DFT results

Q: What does DFT (PBEsol) give for Nb<sub>2</sub>Pd (I4/mcm, tetragonal) (-2.4% biaxial strain in the (001) plane, other dimensions held) (remark: without LO-TO splitting)?
A: The top zone-centre optical mode is 315 cm⁻¹.

Q: What does GAM give for In<sub>6</sub>N<sub>5</sub>As (P31m, trigonal) (remark: without LO-TO splitting)?
A: The top zone-centre optical mode is 512 cm⁻¹.

Q: What does rVV10 give for SbSeCl (P21/m) (on the lattice of AsSeCl) (remark: without LO-TO splitting)?
A: The top zone-centre optical mode is 235 cm⁻¹.

Task: estimate the DFT (LDA) result for Cs<sub>2</sub>ZnF<sub>5</sub> (P4/mmm, tetragonal) (+1% biaxial strain in the (001) plane) (remark: without LO-TO splitting).
Answer: top zone-centre optical mode 461 cm⁻¹

Task: estimate the SevenNet-0 (machine-learned potential) result for RbPtO<sub>6</sub>Cl (P312, trigonal) (remark: without LO-TO splitting).
Answer: top zone-centre optical mode 690 cm⁻¹

Task: estimate the DFT (PBEsol) result for TaMo<sub>5</sub> (P-3m1, trigonal) (remark: without LO-TO splitting).
Answer: top zone-centre optical mode 242 cm⁻¹

Q: What does hybrid DFT (HSE06) give for Fr<sub>5</sub>CuO<sub>2</sub>Te (P4/mmm, tetragonal) (-2% biaxial strain in the (110) plane) (remark: without LO-TO splitting)?
A: The top zone-centre optical mode is 611 cm⁻¹.

Task: estimate the DFT (PBEsol) result for Fe2Pd3Au (P4/mmm) (remark: without LO-TO splitting).
Answer: top zone-centre optical mode 255 cm⁻¹

Task: estimate the DFT (PBEsol) result for Cd4SSeTe2 (R3m) (+1% (0001) biaxial strain) (remark: without LO-TO splitting).
Answer: top zone-centre optical mode 263 cm⁻¹

Q: What does MACE-MPA-0 (machine-learned potential) give for Ca<sub>2</sub>PSb<sub>2</sub> (Immm, orthorhombic) (remark: without LO-TO splitting)?
A: The top zone-centre optical mode is 214 cm⁻¹.

Q: What does DFT (PBEsol) give for TiNbSiC (P-3m1, trigonal) (remark: without LO-TO splitting)?
A: The top zone-centre optical mode is 652 cm⁻¹.

Task: estimate the optPBE-vdW result for PtSSe (C2/m, monoclinic) (+2.4% biaxial strain in the (100) plane, other dimensions held) (remark: without LO-TO splitting).
Answer: top zone-centre optical mode 301 cm⁻¹

Task: estimate the SevenNet-l3i5 (machine-learned potential) result for CoCu2Al (Pmmm) (remark: without LO-TO splitting).
Answer: top zone-centre optical mode 331 cm⁻¹

Task: estimate the PET-MAD-S 1.6+D3(BJ) (machine-learned potential) result for PtCl3I (C2/m, No. 12) (+2.4% (001) biaxial strain) (remark: without LO-TO splitting).
Answer: top zone-centre optical mode 328 cm⁻¹

Q: What does GFN1-xTB (tight binding) give for InGa<sub>3</sub>AlN<sub>5</sub> (R3m, rhombohedral) (remark: without LO-TO splitting)?
A: The top zone-centre optical mode is 520 cm⁻¹.

Q: What does PET-OMat-S (machine-learned potential) give for SSeSn3Te (P3m1) (remark: without LO-TO splitting)?
A: The top zone-centre optical mode is 188 cm⁻¹.

Q: What does Stillinger-Weber (force field) give for Cd<sub>3</sub>ZnS<sub>3</sub>Se (R3m, rhombohedral) (remark: without LO-TO splitting)?
A: The top zone-centre optical mode is 411 cm⁻¹.

Task: estimate the EAM (force field) result for TaW<sub>2</sub>Ti<sub>2</sub> (I4/mmm, tetragonal) (remark: without LO-TO splitting).
Answer: top zone-centre optical mode 273 cm⁻¹

Q: What does PET-MAD-S 1.6 (machine-learned potential) give for GeSi7C2 (R3m) (-1% biaxial strain in the (0001) plane) (remark: without LO-TO splitting)?
A: The top zone-centre optical mode is 767 cm⁻¹.

Task: estimate the hybrid DFT (HSE06) result for CdGeTeO<sub>6</sub> (P312, trigonal) (remark: without LO-TO splitting).
Answer: top zone-centre optical mode 738 cm⁻¹

Task: estimate the DFT (PBEsol) result for Sn<sub>4</sub>SSe<sub>2</sub>Te (C2/m, monoclinic) (remark: without LO-TO splitting).
Answer: top zone-centre optical mode 169 cm⁻¹

Q: What does DFT (r2SCAN) give for ordered Cd<sub>0.8</sub>Mg<sub>0.2</sub>Te (I-4m2, tetragonal) (remark: without LO-TO splitting)?
A: The top zone-centre optical mode is 267 cm⁻¹.

Task: estimate the PET-OMat-S (machine-learned potential) result for MgHgZn<sub>2</sub>Te<sub>4</sub> (I-4, tetragonal) (remark: without LO-TO splitting).
Answer: top zone-centre optical mode 237 cm⁻¹

Q: What does DFT (r2SCAN) give for SiGe<sub>2</sub> (Imm2, orthorhombic) (remark: without LO-TO splitting)?
A: The top zone-centre optical mode is 410 cm⁻¹.

Q: What does hybrid DFT (HSE06) give for CsCo2P2 (I4/mmm) (-1.6% uniaxial strain along [001]) (remark: without LO-TO splitting)?
A: The top zone-centre optical mode is 417 cm⁻¹.

Q: What does DFT (PBEsol) give for PdAgZn (I4mm) (remark: without LO-TO splitting)?
A: The top zone-centre optical mode is 201 cm⁻¹.

Task: estimate the hybrid DFT (HSE06) result for SrAl2Si2O8 (P-3) (on the lattice of BaAl2Si2O8) (remark: without LO-TO splitting).
Answer: top zone-centre optical mode 1156 cm⁻¹

Task: estimate the MACE-MPA-0 (machine-learned potential) result for RuCu<sub>2</sub>Al<sub>4</sub> (I4/mmm, tetragonal) (remark: without LO-TO splitting).
Answer: top zone-centre optical mode 369 cm⁻¹

Q: What does SevenNet-0 (machine-learned potential) give for ZnNi<sub>2</sub>Sb (Fm-3m, cubic) (remark: without LO-TO splitting)?
A: The top zone-centre optical mode is 142 cm⁻¹.

Task: estimate the DFT (r2SCAN) result for RbNaSn<sub>2</sub>Cl<sub>6</sub> (R3, rhombohedral) (on the lattice of KNaSn2Cl6) (remark: without LO-TO splitting).
Answer: top zone-centre optical mode 268 cm⁻¹

Task: estimate the MACE-MPA-0 (machine-learned potential) result for Au<sub>3</sub>In (Pmmn, orthorhombic) (-1.5% biaxial strain in the (001) plane) (remark: without LO-TO splitting).
Answer: top zone-centre optical mode 132 cm⁻¹

Task: estimate the PET-OMat-S (machine-learned potential) result for Y4C2SbAs (P-6m2) (remark: without LO-TO splitting).
Answer: top zone-centre optical mode 462 cm⁻¹